According to HSE06, on the structure from r2SCAN, monoclinic AuBaO2 (C2/m, #12) has a high-frequency dielectric constant (HSE06) of 4.90. At the r2SCANh level, CdZn3O4 (P3m1) shows an ε_∞ of 4.45, a minimum optical phonon frequency at q = 0 of 46 cm^-1 and a highest zone-centre vibrational frequency including the LO shift of 596 cm^-1. At the r2SCAN level, IrHgIn3 (Pm-3m) shows a K_0 of 67 GPa. At the r2SCAN level, A15 SnZr3(100) (Pm-3n, #223) shows a surface energy γ of 1.6 J m-2. According to r2SCAN, the (21-31) surface of LuRu6P4 (P-6m2) has a surface energy γ of 2.2 J m-2. At the r2SCAN+rVV10 level, Nb3C2 (R-3m) shows a K_0 of 255 GPa. At the HSEsol level, trigonal ordered Mg0.2Zn0.8Te (P3m1, #156) (remark: without LO-TO splitting) shows a top zone-centre optical mode of 303 cm^-1. At the r2SCAN level, the (10-10) surface of MoCo3 (P-6m2) shows a surface energy γ of 2.0 J m-2. At the G0W0@r2SCAN, before the exciton level, tetragonal ordered Mg0.5Hg0.25Zn0.25S (I-42m, #121) shows a calculated G₀W₀ quasiparticle gap (excitonic effects neglected) of 3.30 eV. According to r2SCAN+rVV10, tetragonal Ga2Sc5Sb (I4/mcm, #140) has a D_calc of 4.74 g/cm^3, an E_hull (compound itself excluded from the hull) of 9 meV per atom, an E_coh of 4.48 eV atom⁻¹ and a density of states at the Fermi level of 0.82 per eV per atom. At the the Bethe-Salpeter equation (on r2SCAN's bands, from G0W0's gap) level, orthorhombic SmI3·9H2O (Pmmn, #59) (remark: 4f levels left out) shows a calculated first bright exciton energy (based on the G0W0 gap) of 6.20 eV. At the r2SCAN+U level, Bi4Zn3Ni3O16 (P21/c) shows a shear elastic modulus of 51 GPa and an elastic modulus (E) of 132 GPa.